Computed values

a-InGaZnO (In:Ga:Zn = 1:1:4), Zn atom (bonded to 3 O and 1 H; to 4 O without the defect; 1.81 Å from the defect) (the lower in coupling of 2 such) at an O vacancy holding one H (charge +1; as H on metal; the missing O was bonded to 1 In and 3 Zn; nearest metals Zn at 1.8 Å, Zn at 1.8 Å, Zn at 2.0 Å, In at 2.4 Å and Ga at 3.6 Å)
functional: LAK on r²SCAN geometries
remark: such values missed their lab check; a learned potential made the glass
⁶⁷Zn C_Q: -33.9 MHz

a-In-Zn-O (cation ratio In:Zn = 5:1), Zn atom (bonded to 4 O; to 5 O without the defect; 2.22 Å from the defect) at an O vacancy (charge 0; the missing O was bonded to 2 In and 1 Zn; nearest metals In at 1.2 Å, In at 2.1 Å, Zn at 2.2 Å, Zn at 3.1 Å and In at 3.4 Å)
functional: LAK on r²SCAN geometries
remark: such values missed their lab check; a learned potential made the glass
⁶⁷Zn C_Q: 31.3 MHz

a-Ga-Zn-O (cation ratio Ga:Zn = 2:1), Zn atom (bonded to 4 O; 3.65 Å from the defect) at interstitial H (charge -1; as H on metal; nearest metals Zn at 1.7 Å, Ga at 1.7 Å, Ga at 2.8 Å, Ga at 3.0 Å and Ga at 3.4 Å)
functional: r²SCAN
remark: such values missed their lab check; a learned potential made the glass; usually not the lowest form at this charge
⁶⁷Zn C_Q: 21.9 MHz
asymmetry parameter of the nuclear quadrupole interaction: 0.22

a-InGaZnO (In:Ga:Zn = 1:2:1), Zn atom (bonded to 4 O; 2.29 Å from the defect) at an O vacancy holding two H (charge +2; as one H on metal and a hydroxyl; the missing O was bonded to 2 Ga and 1 Zn; nearest metals Ga at 1.6 Å, Zn at 2.7 Å, Ga at 2.8 Å, Ga at 2.8 Å and Ga at 3.1 Å)
functional: r²SCAN
remark: such values missed their lab check; a learned potential made the glass; the sign means little, as η is near 1
⁶⁷Zn C_Q: -28.6 MHz
asymmetry parameter of the nuclear quadrupole interaction: 0.92

a-In-Zn-O (cation ratio In:Zn = 1:5), Zn atom (bonded to 4 O; 3.58 Å from the defect) at an O vacancy holding one H (charge -1; as H on metal; the missing O was bonded to 1 In and 3 Zn; nearest metals Zn at 1.6 Å, Zn at 1.9 Å, In at 2.1 Å, Zn at 2.5 Å and Zn at 3.1 Å)
functional: r²SCAN
remark: such values missed their lab check; a learned potential made the glass; it may ionize in a larger cell; metals trap two of the electrons, and in HSE06 such forms are almost never as stable as charge +1
⁶⁷Zn C_Q: -16.3 MHz
asymmetry parameter of the nuclear quadrupole interaction: 0.86

amorphous In-Ga-Zn oxide (In:Ga:Zn = 1:1:2), Zn atom (bonded to 4 O and 1 H; to 4 O without the defect; 1.75 Å from the defect) at an O vacancy with one H 4.8 Å away (charge -1; as H on metal; the missing O was bonded to 1 In and 2 Zn; the metals nearest to the vacant site are In at 1.4 Å, Zn at 2.0 Å, Zn at 2.5 Å, Zn at 3.1 Å and Zn at 3.3 Å)
functional: LAK on r²SCAN geometries
remark: such values missed their lab check; a learned potential made the glass; metals trap two of the electrons, and in HSE06 such forms are almost never as stable as charge +1
⁶⁷Zn C_Q: -16.2 MHz

a-In-Zn-O (cation ratio In:Zn = 1:1), Zn atom (bonded to 4 O at 1.92 to 2.04 Å), pristine structure from quench run 7
functional: r²SCAN with semicore states
remark: such values missed their lab check; a learned potential made the glass
⁶⁷Zn C_Q: 18.6 MHz

amorphous In-Zn oxide (In:Zn = 1:2), Zn atom (bonded to 4 O; 2.81 Å from the defect) at an O vacancy holding one H (charge -1; as H on metal; the missing O was bonded to 3 Zn; nearest metals Zn at 1.7 Å, Zn at 1.7 Å, Zn at 2.8 Å, Zn at 3.1 Å and In at 3.1 Å)
functional: r²SCAN
remark: such values missed their lab check; a learned potential made the glass; it may ionize in a larger cell; metals trap two of the electrons, and in HSE06 such forms are almost never as stable as charge +1; includes a lasting rearrangement of the glass
⁶⁷Zn C_Q: 35.7 MHz
asymmetry parameter of the nuclear quadrupole interaction: 0.67

a-InGaZnO (In:Ga:Zn = 5:1:6), Zn atom (bonded to 4 O at 1.93 to 2.04 Å), pristine structure from quench run 5
functional: LAK on r²SCAN geometries
remark: such values missed their lab check; a learned potential made the glass
⁶⁷Zn C_Q: -16.1 MHz

a-Ga-Zn-O (cation ratio Ga:Zn = 5:1), Zn atom (bonded to 4 O; 3.65 Å from the defect) at interstitial H (charge +1; as a hydroxyl; nearest metals Ga at 2.4 Å, Ga at 2.5 Å, Ga at 2.9 Å, Ga at 3.0 Å and Ga at 3.0 Å)
functional: HSE06 on r²SCAN geometries
remark: such values missed their lab check; a learned potential made the glass
⁶⁷Zn C_Q: -21.1 MHz

a-InGaZnO (In:Ga:Zn = 10:1:1), Zn atom (bonded to 5 O; to 4 O without the defect; 3.37 Å from the defect) at interstitial H (charge -1; as a hydroxyl; nearest metals Ga at 2.5 Å, In at 2.7 Å, In at 2.9 Å, In at 2.9 Å and In at 2.9 Å)
functional: LAK on r²SCAN geometries
remark: such values missed their lab check; a learned potential made the glass; metals trap two of the electrons, and in HSE06 such forms are almost never as stable as charge +1
⁶⁷Zn C_Q: -15.1 MHz

a-Ga-Zn-O (cation ratio Ga:Zn = 1:5), Zn atom (bonded to 4 O; 3.91 Å from the defect) at an O vacancy with one H 2.3 Å away (charge -1; as H on metal; the missing O was bonded to 1 Ga and 3 Zn; the metals nearest to the vacant site are Zn at 1.3 Å, Ga at 1.5 Å, Zn at 2.0 Å, Zn at 2.4 Å and Zn at 3.5 Å)
functional: LAK on r²SCAN geometries
remark: such values missed their lab check; a learned potential made the glass; metals trap two of the electrons, and in HSE06 such forms are almost never as stable as charge +1
⁶⁷Zn C_Q: -14.6 MHz

a-In-Zn-O (cation ratio In:Zn = 2:1), Zn atom (bonded to 4 O; 2.89 Å from the defect) at interstitial H (charge +1; as a hydroxyl; nearest metals In at 2.6 Å, In at 2.6 Å, In at 2.7 Å, Zn at 2.8 Å and Zn at 2.9 Å)
functional: r²SCAN
remark: such values missed their lab check; a learned potential made the glass
⁶⁷Zn C_Q: 28.8 MHz
asymmetry parameter of the nuclear quadrupole interaction: 0.59

a-InGaZnO (In:Ga:Zn = 2:1:3), Zn atom (neighbours O at 1.92, 2.09 and 2.13 Å; H at 1.54 Å; nearest metal Zn at 3.04 Å; 1.54 Å from the defect) at an O vacancy with one H 3.6 Å away (charge -1; as H on metal; the missing O was bonded to 1 In, 2 Ga and 1 Zn; the metals nearest to the vacant site are Ga at 1.3 Å, In at 1.7 Å, Zn at 2.7 Å, Ga at 3.1 Å and Zn at 3.3 Å)
functional: LAK on r²SCAN geometries
remark: such values missed their lab check; a learned potential made the glass; metals trap two of the electrons, and in HSE06 such forms are almost never as stable as charge +1
⁶⁷Zn C_Q: -38.5 MHz
asymmetry parameter of the nuclear quadrupole interaction: 0.32

a-InGaZnO (In:Ga:Zn = 3:1:2), Zn atom (bonded to 4 O; 3.62 Å from the defect) at interstitial H (charge -1; as H on metal; nearest metals Ga at 1.7 Å, In at 1.9 Å, In at 2.3 Å, Zn at 3.2 Å and Ga at 3.5 Å)
functional: r²SCAN
remark: such values missed their lab check; a learned potential made the glass; usually not the lowest form at this charge
⁶⁷Zn C_Q: -14.9 MHz
asymmetry parameter of the nuclear quadrupole interaction: 0.86

a-InGaZnO (In:Ga:Zn = 4:2:3), Zn atom (bonded to 4 O; 3.96 Å from the defect) at an O vacancy with one H 2.7 Å away (charge -1; as H on metal; the missing O was bonded to 1 In, 1 Ga and 1 Zn; the metals nearest to the vacant site are Zn at 1.8 Å, In at 1.8 Å, In at 2.8 Å, In at 2.9 Å and Ga at 3.1 Å)
functional: r²SCAN
remark: such values missed their lab check; a learned potential made the glass; metals trap two of the electrons, and in HSE06 such forms are almost never as stable as charge +1
⁶⁷Zn C_Q: 15.8 MHz
asymmetry parameter of the nuclear quadrupole interaction: 0.28

a-InGaZnO (In:Ga:Zn = 1:3:6), Zn atom (bonded to 4 O; 3.68 Å from the defect) at interstitial H (charge -1; as H on metal; nearest metals Zn at 1.7 Å, Ga at 1.7 Å, Zn at 2.5 Å, Zn at 2.9 Å and Zn at 3.1 Å)
functional: HSE06 on r²SCAN geometries
remark: such values missed their lab check; a learned potential made the glass; usually not the lowest form at this charge
⁶⁷Zn C_Q: 30.2 MHz

a-InGaZnO (In:Ga:Zn = 2:1:2), Zn atom (bonded to 4 O; 3.57 Å from the defect) at interstitial H (charge -1; as H on metal; nearest metals Zn at 1.7 Å, Zn at 1.7 Å, In at 3.2 Å, In at 3.2 Å and Zn at 3.5 Å)
functional: HSE06 on r²SCAN geometries
remark: such values missed their lab check; a learned potential made the glass; usually not the lowest form at this charge
⁶⁷Zn C_Q: 22.5 MHz

a-Ga-Zn-O (cation ratio Ga:Zn = 1:1), Zn atom (bonded to 4 O at 1.88 to 2.07 Å), pristine structure from quench run 3
functional: LAK on r²SCAN geometries
remark: such values missed their lab check; a learned potential made the glass
⁶⁷Zn C_Q: 24.3 MHz

a-Ga-Zn-O (cation ratio Ga:Zn = 1:2), Zn atom (bonded to 4 O; 2.99 Å from the defect) at an O vacancy (charge +2; the missing O was bonded to 1 Ga and 2 Zn; nearest metals Zn at 2.4 Å, Ga at 2.4 Å, Zn at 3.0 Å, Zn at 3.2 Å and Zn at 3.5 Å)
functional: LAK on r²SCAN geometries
remark: such values missed their lab check; a learned potential made the glass
⁶⁷Zn C_Q: 35.1 MHz

amorphous In-Ga-Zn oxide (In:Ga:Zn = 2:3:1), Zn atom (bonded to 4 O; 3.92 Å from the defect) at an O vacancy with one H 3.9 Å away (charge -1; as H on metal; the missing O was bonded to 1 In, 2 Ga and 1 Zn; the metals nearest to the vacant site are Zn at 1.5 Å, Ga at 1.8 Å, Ga at 2.1 Å, Zn at 2.6 Å and In at 3.6 Å)
functional: r²SCAN
remark: such values missed their lab check; a learned potential made the glass; metals trap two of the electrons, and in HSE06 such forms are almost never as stable as charge +1
⁶⁷Zn C_Q: 17.8 MHz
asymmetry parameter of the nuclear quadrupole interaction: 0.73

a-InGaZnO (In:Ga:Zn = 3:1:1), Zn atom (bonded to 4 O; 3.77 Å from the defect) at an O vacancy holding two H (charge +2; as one H on metal and a hydroxyl; the missing O was bonded to 1 In and 2 Ga; nearest metals Ga at 1.9 Å, Ga at 2.2 Å, In at 2.8 Å, In at 3.4 Å and In at 3.5 Å)
functional: HSE06 on r²SCAN geometries
remark: such values missed their lab check; a learned potential made the glass
⁶⁷Zn C_Q: -21.0 MHz

amorphous InGaZnO4 of low density (5.53 g/cm³), Zn atom (bonded to 4 O; 3.77 Å from the defect) at interstitial H (charge +1; as a hydroxyl; nearest metals Ga at 2.3 Å, Zn at 2.4 Å, Zn at 2.5 Å, Zn at 2.5 Å and Ga at 2.9 Å)
functional: r²SCAN
remark: such values missed their lab check; a learned potential made the glass; the sign means little, as η is near 1
⁶⁷Zn C_Q: -28.4 MHz
asymmetry parameter of the nuclear quadrupole interaction: 0.96

a-In-Zn-O (cation ratio In:Zn = 1:3), Zn atom (bonded to 4 O; 3.18 Å from the defect) at interstitial H (charge +1; as a hydroxyl; nearest metals Zn at 2.3 Å, In at 2.5 Å, In at 2.5 Å, In at 2.7 Å and In at 2.8 Å)
functional: HSE06 on r²SCAN geometries
remark: such values missed their lab check; a learned potential made the glass
⁶⁷Zn C_Q: 20.0 MHz